Calculated properties

With harmonic transition-state theory on optB88-vdW//rev-vdW-DF2, we obtain for the reaction Ni(dmap)* → Ni* + dmap* on Ni/Si-terminated NiSi(010) (axes b < a < c) (dmap: 1-dimethylamino-2-propoxide) (remark: the same calculation in rev-vdW-DF2 missed its lab check on barriers) a log10 of the forward rate constant in s⁻¹ (200 °C) of 6.0, a log10 of the forward rate constant in s⁻¹ (300 °C) of 7.2, a log10 of the forward rate constant in s⁻¹ (400 °C) of 8.0 and a log10 of the backward rate constant in s⁻¹ (300 °C, per site at unit coverages) of 9.7. With r2SCAN+rVV10, we obtain for the band of the antisymmetric Ti-O stretch of O bonded to Mo and three Ti (one mode per cell) at the reacting site after the step O-H* + MoO2Cl2 → O-MoO2Cl* + HCl on TiN(111), with a full layer of O in the places of the next N, and H on one O in three (0.9 nm² cell) (remark: not checked against measurements; an idealized termination; the product may have lower forms) an infrared intensity (per cell, field normal to the surface) of 1.7 km/mol. With PBEsol on r2SCAN+rVV10 geometries, we obtain for a wurtzite Ga0.67Sc0.33N(0001) thin-film capacitor with its top and bottom Rh(111) electrodes shorted together (8 cation monolayers, chemically ordered with zigzag rows of the minor cation, single-domain state, abrupt contacts to fcc Rh strained onto the film) (remark: the same calculation in r2SCAN+rVV10 missed its lab check; includes any change in the interface's bonding) a change in the electron barrier on polarization switching (pointing away from the electrode minus toward it) of -0.29 eV. With ωB97M-V/SMD//B3LYP-D4, we obtain for the second transition state in the aqueous cleavage of the Si-O bond of Si(CH2OH)(OH)2-OSiH3 (a cluster model of a low-k film or a silane's monolayer) by OH⁻ (3 further explicit waters, etchant at 1 mol/L, associative path; at this point: Si-O breaks) a Si-O Wiberg bond order (bond to the leaving group) of 0.19, an intrinsic atomic orbital charge on the central Si of 1.78 e and an intrinsic atomic orbital charge on the leaving O of -1.04 e. Calculations on Sn diffusion along the Σ3 (111)[1-10] symmetric tilt grain boundary in fcc Rh with r2SCAN (remark: this method missed its lab check) yield a migration barrier of the pair of substitutional Sn and a vacancy on Rh sites (along [1-10]) of 1.77 eV and a migration barrier of the pair of substitutional Sn and a vacancy on Rh sites (along [11-2]) of 1.77 eV. Calculations on a Zn atom (bonded to 4 O; 3.09 Å from the defect) at an O vacancy (charge +2; the missing O was bonded to 1 In, 1 Ga and 2 Zn; nearest metals Ga at 2.3 Å, Zn at 2.3 Å, Zn at 2.5 Å, In at 2.6 Å and Zn at 3.1 Å) in amorphous phase of In-Ga-Zn-O with 3:2:1 cation stoichiometry with HSE06 on r2SCAN geometries (remark: such values missed their lab check; a learned potential made the glass) yield a quadrupole coupling C_Q of ⁶⁷Zn of 28.4 MHz. With r2SCAN ΔSCF on r2SCAN+rVV10 geometries, we obtain for a C atom (in C7H9Ru; bonded to 3 H and C) of the adsorbed product of the step Ru(EtCp)2 → Ru(EtCp)* + EtCp* on pristine ruthenium (0001) substrate (at a coverage of 0.99/nm²) (remark: not checked against measurements; the product may have lower forms) a core-level C 1s binding-energy shift (relative to C bonded to 3 H and C in gaseous Ru(EtCp)2, after adding the adsorbate-free surface's work function) of -0.41 eV, an initial-state part of the C 1s shift (relative to C bonded to 3 H and C in gaseous Ru(EtCp)2, after adding the adsorbate-free surface's work function) of 1.40 eV and a final-state (screening) part of the C 1s shift (relative to C bonded to 3 H and C in gaseous Ru(EtCp)2, after adding the adsorbate-free surface's work function) of -1.81 eV. Calculations on an unsupported 6-cation-layer ZrO2 (010) slab cleaved from the centrosymmetric orthorhombic Pbcn phase (indexing cell 5.0 Å × 5.6 Å × 5.2 Å, H2O uptake of 2 per 26 Å² per side) with LDA on r2SCAN+rVV10 geometries (remark: the same calculation in r2SCAN+rVV10 missed its lab check; the Pbcn crystal isn't quite a minimum; it may have no barrier to the lower form; only metastable) yield a surface energy (mean of both faces, relative to the crystal and free H2O at 0 K) of -0.39 J/m2. With HSE06 on r2SCAN geometries, we obtain for F substituting for N at an undissociated basal screw dislocation in gallium nitride (GaN) (P6_3mc, #186) (Burgers vector 1/3⟨11-20⟩, line along ⟨11-20⟩, core structure: shuffle set, in the middle of a six-membered ring, one defect per 12.7 Å of line) (remark: not checked against measurements) a most stable charge state (at the core, Fermi level at mid-gap) of 2 e, a most stable charge state (in the bulk, Fermi level at mid-gap) of 2 e, a transition level above the bulk valence band (+2/0, at the core) of 2.07 eV and a transition level above the bulk valence band (+2/0, in the bulk) of 2.69 eV. With HSE06, we obtain for the Zr_Hf-O_i complex in monoclinic hafnium oxide (charge state +1, total spin 1/2, approximate point group C1) (remark: this charge is never the stable one) a net spin on all the Hf atoms of -0.01 electrons, a net spin on all the O atoms of 1.03 electrons and a net spin on all the Zr atoms of -0.01 electrons. Calculations on a freestanding (100) thin film (t = 3.9 nm) of PtAl (P2_13, #198) (thickness: 32 atomic layers, termination on both faces: Al/Pt cut 0.92 Å above the next Al/Pt layer, temperature: 300 K, current direction: more conductive in-plane <100>) with RPBE on rescaled r2SCAN geometries (remark: not checked against measurements) yield a ballistic conductance per width (Fermi level shifted by -0.2 eV) of 16.1 G₀/nm, a ballistic conductance per width (Fermi level shifted by -0.1 eV) of 12.3 G₀/nm, a ballistic conductance per width (Fermi level shifted by +0.1 eV) of 9.10 G₀/nm and a ballistic conductance per width (Fermi level shifted by +0.2 eV) of 9.82 G₀/nm. With TASK, we obtain for extra C atom at an interstitial site near the amorphous HfO2/amorphous InGaZn4O7 interface (4.3 Å into the amorphous HfO2 from interface 1, bonded to 3 O at charge +4, bonded to 1 Hf + 2 O at charge +2) (remark: one site in one model; shallow levels aren't counted; includes a wider rearrangement of the stack) a stable charge across the gap of amorphous InGaZn4O7 of 4 e. With PBE0-D3(BJ)/SMD//B3LYP-D4, we obtain for the aqueous cleavage of the Si-C bond of SiH-CH2 at a corner of the cage Si4(CH2)6, whose other corners bear H (a cluster model of SiC) by HF (3 further explicit waters, etchant at 1 mol/L, direct path with no adduct) (remark: this method missed its lab check; the change with temperature is unreliable) a log10 of the Eyring rate per bond in s⁻¹ (80 °C, 1 mol/L of etchant) of -16.9. Calculations on the gas-phase dissociative ionization e⁻ + SiCl2(NMe2)2 → SiCl2(NMe2)⁺ + NMe2 + 2 e⁻ with CCSD(T)//ωB97X-D3(BJ) (remark: not checked against measurements) yield a thermochemical threshold energy at 0 K of 10.87 eV. Calculations on the Ca_Y-Zr_Y complex in cubic yttrium oxide (Ia-3, #206) (minimum-energy configuration at every charge state) with HSE06 (remark: not checked against measurements) yield a relaxation volume (charge +1, Fermi level at the valence band top) of -3.8 Å³ and a relaxation volume (charge +1, Fermi level at the conduction band bottom) of 0.8 Å³. Calculations on Zn and Sn co-doped wurtzite GaN (12.5% and 12.5% of cation sites, respectively) (no applied stress, one quasirandom Ga36Zn6Sn6N48 supercell, single-domain homogeneous reversal by way of the h-BN-type structure) with PBEsol (remark: not checked against measurements) yield a switching barrier of 383.3 meV per formula unit, an energy of the reversed state relative to the start, with the dopants left in place of -2.3 meV per formula unit and a spontaneous polarization (half the charge switched along c) of 129.1 μC/cm². Calculations on Sr_Zn in ordered ZnSe0.25S0.75 (P-43m, #215) (ordered alloy, chemical potentials referenced to the elemental phases) with HSE06 (remark: not checked against measurements) yield a formation energy with Fermi level in mid gap of -0.87 eV, a most stable charge with Fermi level in mid gap of 0.00 e and a formation energy with Fermi level at valence band top (charge 0) of -0.87 eV. With PBEsol + non-self-consistent spin-orbit coupling on rescaled r2SCAN geometries, we obtain for a freestanding (101) thin film (t = 0.66 nm) of diplatinum silicide (Pt2Si) (I4/mmm, #139) (6 atomic planes, Pt termination top and bottom, bulk-truncated d_12(Pt–Si) = 0.82 Å, 300 K, I ∥ [010]) (remark: not checked against measurements) a ballistic conductance per width of 4.11 G₀/nm, a ballistic conductance per cross-sectional area of 0.486 ×10¹⁵ S/m², a ratio to the bulk's ballistic conductance per area of 1.01 and a ratio to the bulk's conductivity (at the same constant relaxation time) of 0.860. With r2SCAN, we obtain for interstitial W diffusion in titanium monosilicide (TiSi) (Pnma, #62) (b < c < a) a Bader charge of W (at the transition state) of -0.10 e, a magnetic moment of W (at the transition state) of 0.03 μB, a relaxation volume (at the transition state) of 21.0 Å³, a shortest W-Si distance (at the transition state) of 2.42 Å and a shortest W-Ti distance (at the transition state) of 2.44 Å. With harmonic transition-state theory on RPBE//rev-vdW-DF2, we obtain for the surface reaction SiH2I2_ad → SiH2I_ad + I_ad on Si-terminated MoSi2(112) (tetragonal phase) in the presence of 14.5 coadsorbed F per nm² (periodic surface cell of 1.24 square nanometres) (remark: the surface itself rearranges; an adsorbed state may be short-lived; the layer has a lower arrangement that the search missed; the layer rearranges into a higher form than its reference, and a lower one may exist; may include a further rebuilding of the surface; only an estimate, as no saddle converged; the reactant is unbound in this method, so this means little) a log10 of the forward rate constant in s⁻¹ (200 °C) of -47.9, a log10 of the forward rate constant in s⁻¹ (300 °C) of -37.5 and a log10 of the forward rate constant in s⁻¹ (400 °C) of -30.1. Calculations on Sn on Se's site in rock-salt PbSe (Fm-3m) (with the pure elements as reservoirs) with r2SCAN+rVV10 with HSE06 band edges (remark: a lower state may be missing; not checked against measurements) yield a formation energy with Fermi level in mid gap of 2.96 eV and a most stable charge with Fermi level in mid gap of -2 e. Calculations on the F_O-Mg_Al complex in theta-alumina (charge -1, spin 1/2, on the O site with 3 Al at a mean 1.83 Å and the Al site with 6 O at a mean 1.93 Å, about C1 symmetry, nucleus: O with 2 Al at 1.74 to 1.79 Å and 1 Mg at 1.99 Å, 3.46 Å from the atom with the most spin) with DD-PBE0 on HSE06 geometries (remark: this charge is never the stable one) yield an isotropic ¹⁷O hyperfine coupling a of -77.1 MHz, an axial ¹⁷O hyperfine coupling b (A∥ = a + 2b) of -5.81 MHz, a quadrupole coupling eQVzz/h of ¹⁷O of -2.07 MHz and a net spin on the atom (in its Voronoi cell) of 0.056 electrons. With TASK, we obtain for a Si vacancy with added 2 H near the interface of amorphous SiO2 on amorphous InGaZnO4 (1.8 Å into the amorphous SiO2 from interface 1) (remark: one site in one model; shallow levels aren't counted; includes a wider rearrangement of the stack) a stable charge with the Fermi level at the VBM of amorphous InGaZnO4 of 2 e and a stable charge with the Fermi level at the CBM of amorphous InGaZnO4 of -2 e. With DD-r2SCAN, we obtain for Si on C's site next to interstitial F in 4H-SiC (P63mc) (on the quasi-cubic site of C, net spin 1 μB at charge +2 and 0 μB at charge +1, in a metastable form at charge +1) (remark: one charge is never the lowest (negative U); such values missed their lab check) a vertical emission energy if radiative (electron capture at charge +2) of 2.20 eV and a vertical photoionization energy (hole release from charge +2) of 1.30 eV.